Calculated properties

According to HSEsol, BaRh2Ge4S6 in Pbca, orthorhombic has a net magnetic moment μ of 0.00 μB per atom.
At the r2SCAN level, CuAs in P63/mmc, hexagonal shows a bulk modulus K of 114 GPa.
According to r2SCAN, SrMgPt in Pnma has a bulk modulus K of 57 GPa.
According to r2SCAN+rVV10, Pd3Au4 in Immm, orthorhombic has a bulk modulus K of 181 GPa.
According to r2SCAN+rVV10, Tl6WO12 in R-3, rhombohedral has a heat of formation of -1.17 eV atom⁻¹.
At the r2SCAN level, Sr3AgSn3 in C2/m, monoclinic shows a bulk modulus K of 39 GPa.
At the r2SCAN level, L21 ScPd2In shows a heat of formation of -0.88 eV atom⁻¹.
At the r2SCAN+U+rVV10 level, Mg4VO5 in I4/m shows a heat of formation of -2.86 eV atom⁻¹.
At the r2SCAN level, a (132)-oriented surface of post-perovskite CaSnO3 shows a specific surface energy of 1.39 J/m^2.
At the r2SCAN level, a (001)-oriented surface of WSi15C16 in Cm, monoclinic shows a specific surface energy of 2.39 J/m^2.
According to r2SCAN, Rb3Au3As2 in R-3m, rhombohedral has a mean atomic volume of 30.4 Å³ per atom.
According to r2SCAN+rVV10, CoSbTe in P2/m, monoclinic has a heat of formation of -0.16 eV atom⁻¹.
At the HSE06 level, calcium ferrite-type CaAl2O4 shows a calculated direct band gap of 6.76 eV.
According to r2SCAN+rVV10, LaAu3Si2 in Cmcm, orthorhombic has a G of 45 GPa and a modulus of elasticity in tension of 120 GPa.
At the r2SCAN level, Hf6C5 in C2/m, monoclinic shows a mean atomic volume of 13.6 Å³ per atom.
According to r2SCAN, Hf2Cu2In in P42/mnm, tetragonal (remark: the magnetic order is undecided) has a largest site-resolved magnetic moment of 0.11 μ_B, a volume magnetization μ0M of 0.06 T, a magnitude of the spin polarization at the Fermi level of 20 % and a magnetic energy difference ΔE = E_other − EFM (lowest-energy other order) of 2 meV per magnetic atom.